Computed values

orthorhombic Bi₂La (Cmmm, #65) by PBEsol -> heat of formation -0.77 eV per atom